Computed values

With r2SCAN molecular dynamics, we obtain for one impact of a neutral 15 eV Ar atom on rearranged form of amorphous Al2O3 with F (incident along the normal, on a line that passes 1.32 Å from F 0.7 Å above the top and 1.45 Å from Al 0.5 Å below the top, slab at 0 K, depths below the host's highest atom, negative above it) (remark: one trajectory, not a mean; a learned potential made the glass) a total kinetic energy of the slab atoms after 232.2 fs of 4.48 eV. With r2SCAN molecular dynamics, we obtain for one impact of a neutral 5 eV O atom on substrate-free single-layer h-BN (perpendicular incidence, target point 0.1 Å from the highest B, line 0.10 Å from the top B atom and 1.38 Å from the top N atom, substrate at 0 K, depth zero at the host's highest atom and negative above it) (remark: the total energy wasn't well conserved; one trajectory, not a mean) a total kinetic energy of the slab atoms after 1.2 fs of 0.00 eV, a total kinetic energy of the slab atoms after 9.2 fs of 0.00 eV, a total kinetic energy of the slab atoms after 17.3 fs of 0.04 eV, a total kinetic energy of the slab atoms after 26.8 fs of 0.68 eV, a total kinetic energy of the slab atoms after 50.7 fs of 2.36 eV and a total kinetic energy of the slab atoms after 70.4 fs of 1.94 eV.